First-principles data

compound  system  method  remark  IR band intensity per simulation cell (electric field along the surface normal) [km/mol]
β-Si3N4(0001) functionalized with NH2 at 6.0/nm² and NH at 6.0/nm²  band of the bend of NH bonded to two Si (the highest in wavenumber of 3 such; one mode per cell) at the reacting site after the step N-H* + B2H6 → N-B2H5* + H2, simulation cell of 1.5 nm²  rev-vdW-DF2  not checked against measurements; the product may have lower forms  12
clean Si(001)-2×1  band of the antisymmetric B-H stretch of BH2 bonded to Si and Sn (one mode per cell) at the reacting site after the step BH3(g) → BH2* + H* (at the two atoms of one dimer (bare Si and bare Sn)), 2.4 nm² cell  r2SCAN+rVV10  not checked against measurements; the product may have lower forms  0.0